Simulation summary

- polar orthorhombic HfO₂ [No. 29], Mg substitutional on Hf, with the pure elements as reservoirs: rev-vdW-DF2 with HSE06 band edges (remark: not checked against measurements) formation energy (EF = Eg/2) 3.48 eV, favoured charge state with the Fermi energy at the middle of the band gap -2 e
- beta-SiC, W substitutional on Si, with the pure elements as reservoirs: rev-vdW-DF2 with HSE06 band edges (remark: not checked against measurements) formation energy (EF = Eg/2) 3.71 eV, favoured charge state with the Fermi energy at the middle of the band gap 2 e
- BN [F-43m], P on B's site, with the pure elements as reservoirs: HSE06 hybrid DFT (remark: not checked against measurements) formation energy (EF = Eg/2) 6.20 eV, favoured charge state with the Fermi energy at the middle of the band gap 2 e, energy of formation for net charge +2 with the electron chemical potential at the VBM 0.41 eV, energy of formation for net charge +1 with the electron chemical potential at the VBM 4.70 eV, energy of formation for net charge 0 with the electron chemical potential at the VBM 9.06 eV
- GaP, Ti substitutional on Ga, with the pure elements as reservoirs: HSE06 hybrid DFT (remark: a hybrid suits this metal reservoir poorly; not checked against measurements) formation energy (EF = Eg/2) 0.26 eV, favoured charge state with the Fermi energy at the middle of the band gap 0.00 e, energy of formation for net charge +1 with the electron chemical potential at the VBM -0.31 eV, energy of formation for net charge 0 with the electron chemical potential at the VBM 0.26 eV, energy of formation for net charge -1 with the electron chemical potential at the VBM 1.82 eV